- amorphous InGaZnO4, O atom (neighbours Ga at 1.92 Å (which has 5 O), In at 2.18 Å (4 O), In at 2.35 Å (6 O), In at 2.36 Å (6 O); 4.12 Å from the defect) at an O vacancy with one H 2.5 Å away (charge 0; as H on metal; the missing O was bonded to 2 In and 2 Zn; the metals nearest to the vacant site are In at 2.3 Å, Zn at 2.4 Å, Zn at 2.4 Å, In at 2.8 Å and Zn at 2.9 Å): DFT (r2SCAN) (remark: a learned potential made the glass; it may ionize in a larger cell; this form is never the stable one in HSE06) integrated s spin density within the atom's PAW sphere 0.013 electrons, atomic p spin population (PAW sphere) 0.045 electrons
- amorphous indium-gallium oxide (1:2 In:Ga), In atom (neighbours O at 2.11, 2.14, 2.20, 2.24 and 2.32 Å; H at 1.87 Å; nearest metal Ga at 3.02 Å; 1.87 Å from the defect) at an O vacancy with one H 2.5 Å away (charge 0; as H on metal; the missing O was bonded to 1 In and 3 Ga; the metals nearest to the vacant site are Ga at 1.8 Å, Ga at 2.0 Å, Ga at 2.3 Å, In at 2.6 Å and Ga at 3.2 Å): HSE06 on r2SCAN geometries (remark: a learned potential made the glass; this form is never the stable one in HSE06) integrated s spin density within the atom's PAW sphere -0.002 electrons, atomic p spin population (PAW sphere) 0.000 electrons, d-orbital spin population in the atom's PAW sphere 0.002 electrons